Calculated properties

1. monoclinic RuTa5 (space group C2/m), (100) surface plane, film thickness 19.4 Å: r²SCAN surface energy γ 3.31 J m⁻²
2. orthorhombic CoIr2Sc3 (space group Cmmm), (010) surface plane, film thickness 20.1 Å: r²SCAN surface energy γ 2.02 J m⁻²
3. tetragonal Ba2BrInO3 (space group P4/nmm), (100) surface plane, film thickness 8.5 Å: PET-OMat-S+D3(BJ) (machine-learned potential) surface energy γ 0.77 J m⁻²
4. orthorhombic HfPtZn (space group Cmcm), (100) surface plane, film thickness 6.5 Å: SG4 (remark: doubtful: it includes the strain energy of another functional's geometry) surface energy γ 2.12 J m⁻²
5. RaMg2S3 (space group Immm), (010) surface, 13.0 Å film: PET-MAD-S 1.6 (machine-learned potential) surface energy γ 0.56 J m⁻²
6. NbMoN (space group P4/nmm), (110) surface, 8.7 Å film: r2SCAN+SOC (remark: doubtful: it includes the strain energy of another functional's geometry) surface energy γ 2.40 J m⁻²
7. Pb4O2SBr2 (space group C2/m), (010) surface, 4.1 Å film: GGA-PBEsol surface energy γ 0.30 J m⁻²
8. monoclinic RhSnY2 (space group P2_1/m), (100) surface plane, film thickness 11.6 Å: optB88-vdW (remark: doubtful: it includes the strain energy of another functional's geometry) surface energy γ 1.10 J m⁻²